First-principles data

* spherocobaltite (CoCO$_3$): revTPSS spin moment per Co atom 2.54 Bohr magnetons